Calculated properties

With MACE-MPA-0 (machine-learned potential), we obtain for barium strontium copper oxide (Ba2SrCu3O6) (C2/m, monoclinic) a ΔHf of -1.74 eV/atom.
With AM05, we obtain for intermetallic Mo4W5 (P-3m1, trigonal) (+4.5% shear deformation between [1-100] and [0001]) (remark: doubtful) a strain energy of 15.75 meV atom⁻¹.
With PET-OMAD-S (machine-learned potential), we obtain for barium tin telluride (BaSn2Te3) (P-3m1, trigonal) a polycrystalline shear modulus in the Voigt-Reuss-Hill approximation of 20.99 GPa, a Young's modulus (Voigt–Reuss–Hill average) of 52.93 GPa, an elastic stiffness coefficient c11 of 63.15 GPa, an elastic stiffness coefficient c12 of 17.41 GPa, an elastic stiffness coefficient c13 of 29.42 GPa and an elastic stiffness coefficient c33 of 52.97 GPa.
Calculations on Ga1 Li1 S1 Te1 (Cc, monoclinic) with DFT-PBEsol yield a mean clamped-ion dielectric constant of 6.597 and a directionally averaged long-wavelength refractive index of 2.568.
With SevenNet-0 (machine-learned potential), we obtain for ZrNiAgAl (P-6m2) (remark: without LO-TO splitting) a maximum zone-center phonon frequency (no LO-TO splitting) of 298 1/cm.
With DFT-HSE06, we obtain for Ba2MgO3 (Immm) a theoretical density of 5.670 g/cc, an avg. NN distance rNN of 2.389 angstrom and a c lattice constant of 11.24 angstrom.
Calculations on Bi3 Sb1 Se4 Te2 (Cm, monoclinic) with r2SCAN+D3(BJ) yield a hole eff. mass (directional harmonic avg.) of 0.317 mₑ, a maximum zone-centre vibrational frequency of the computational cell of 178.6 1/cm and a ΔH_mix relative to Sb2Se2Te (R3m) and Bi2Se2Te (R3m) of 7.098 meV atom⁻¹.
With MACE-MPA-0 (machine-learned potential), we obtain for calcium silver phosphide (CaAg4P2) (R-3m, rhombohedral) a compression modulus of 65 GPa.
Calculations on K2AuI (Fm-3m) with SevenNet-l3i5 (machine-learned potential) (remark: without LO-TO splitting) yield a maximum zone-center phonon frequency (no LO-TO splitting) of 90 1/cm.
With DFT-HSE06, we obtain for gold silver chloride (AuAgCl6) (R-3, rhombohedral) (-1% biaxial strain parallel to (0001)) a unit cell dimension a of 6.325 angstrom, a c lattice constant of 17.36 angstrom, a theoretical density of 4.287 g/cc, an avg. NN distance rNN of 2.386 angstrom, a shortest center-to-vertex distance in the Ag coordination polyhedron of 2.729 angstrom and a longest Ag–neighbour distance in the first coordination sphere of 2.729 angstrom.
Calculations on rutile TiO2 (P42/mnm) (+3.6% shear strain between [110] and [001]) with DFT-PBEsol (remark: without LO-TO splitting) yield a maximum zone-center phonon frequency (no LO-TO splitting) of 796 1/cm. Experiment gives unstrained TiO2 (rutile, P42/mnm) a highest zone-centre phonon of 24.78 THz (B2g mode, Raman scattering).
With B3LYP, we obtain for AlGa3P2Bi2 (C2) (remark: doubtful: it includes the strain energy of another functional's geometry) a ΔH_mix relative to Al2PBi (I-42d) and Ga2PBi (I-42d) of 1.418 meV atom⁻¹.
With PET-OMat-S+D3(BJ) (machine-learned potential), we obtain for copper zinc aluminum selenide (CuZnAlSe3) (Cm, monoclinic) a lowest zone-centre optic mode frequency (negative when imaginary) of 52.47 1/cm.
Calculations on beryllium zinc telluride (BeZnTe2) (R3m, rhombohedral) (+3% biaxial strain parallel to (0001)) with DFT-PBEsol yield a strain energy of 15.09 meV atom⁻¹ and a mean biaxial stress (tension positive) of 3.132 GPa.
Calculations on Al3 Cd3 O1 S2 Sb3 (Cm, monoclinic) with PBEsol+D3(BJ) yield a theoretical band gap of 0.00 eV.
Calculations on AcBr2I (Cmcm) (+1% uniaxial strain along [010]) with DFT-HSE06 yield a theoretical band gap of 3.82 eV.
With DFT-PBEsol, we obtain for MoCr8 (I4/mmm) an elastic stiffness coefficient c33 of 513.6 GPa, an elastic stiffness coefficient c44 of 102.7 GPa, a Hill-averaged Poisson ratio of 0.301, a vL (polycrystal) of 7.446 km/s, a polycrystalline shear wave velocity of 3.976 km/s and a θD^el of 583.1 K.
With PET-OMat-S (machine-learned potential), we obtain for InGaZnO4 (R3m) (-2% biaxial strain in the (0001) plane) a mean κ_lat (T = 300 K) of 19.23 W m-1 K-1, a 300 K lattice thermal conductivity (LTC) transverse to the c axis of 23.40 W m-1 K-1, a κph ∥ c at room temperature of 10.88 W m-1 K-1 and a κl,avg (300 K, no isotope scattering) of 19.74 W m-1 K-1.
With WC, we obtain for B1 GaN (+2% strain along the [001] axis, no transverse cell relaxation) a theoretical Eg (direct) of 2.389 eV. Experiment gives unstrained GaN (wurtzite, P63mc) a band gap of 3.39 eV (298 K).
Calculations on Hg5 S2 Te4 Zn1 (P3m1, trigonal) with DFT (LDA) (remark: doubtful: it includes the strain energy of another functional's geometry) yield a ΔHf of -0.21 eV/atom.
Calculations on ordered Hf0.25Zr0.75N (Pm-3m, cubic) with SOGGA yield a volume of 11.6 Å³ per atom.
With MACE-MPA-0 (machine-learned potential), we obtain for ordered AlTa0.5Nb0.5O4 (Imm2, orthorhombic) a ΔHf of -2.98 eV/atom.
Calculations on La2 Sb1 Te1 (P4/mmm, tetragonal) with PET-OMat-S (machine-learned potential) yield a volume of 34.5 Å³ per atom.
Calculations on strontium zirconium nitride (SrZrN2) (R-3m, rhombohedral) with DFT-r2SCAN yield a volume of 14.6 Å³ per atom.
With DFT-r2SCAN, we obtain for silver aluminum sulfide (AgAlS2) (P3m1, trigonal) (-1% biaxial strain parallel to (10-10)) a strain energy of 2.007 meV atom⁻¹ and a mean biaxial stress (tension positive) of -1.764 GPa.
Calculations on InGa4Al3P8 (R3m) with DFT-r2SCAN yield a ΔHf of -0.57 eV/atom.
With DFT-PBEsol, we obtain for lead germanide (PbGe9) (I-4m2, tetragonal) an average DOS within approximately ±0.2 eV of the Fermi level of 0.090 states/eV per atom, a polycrystalline shear modulus in the Voigt-Reuss-Hill approximation of 35.33 GPa, a Young's modulus (Voigt–Reuss–Hill average) of 88.52 GPa, an elastic stiffness coefficient c11 of 108.7 GPa, an elastic stiffness coefficient c12 of 30.43 GPa and an elastic stiffness coefficient c13 of 41.04 GPa.
Calculations on Zn2VN3 (Cmc21) with SOGGA yield a volume of 11.3 Å³ per atom.
With PET-MAD-S 1.6 (machine-learned potential), we obtain for C4 Ge1 Pb5 (I-4, tetragonal) a ΔHf of 1.25 eV/atom.
With PET-OMat-S+D3(BJ) (machine-learned potential), we obtain for lutetium scandium indium nitride (LuScIn2N4) (R-3m, rhombohedral) a volume of 12.4 Å³ per atom.
Calculations on MgCd5S6 (P3m1) with DFT-HSE06 yield a theoretical band gap of 2.39 eV.
With r2SCAN+D3(BJ), we obtain for S1 Se1 Sn1 (P2/m, monoclinic) (remark: without LO-TO splitting) a maximum zone-center phonon frequency (no LO-TO splitting) of 316 1/cm.